Computed values

W2Mo2STe7 (Pm), -1% uniaxial strain along [100]
functional: rev-vdW-DF2
mean atomic volume: 24.4 Å^3/atom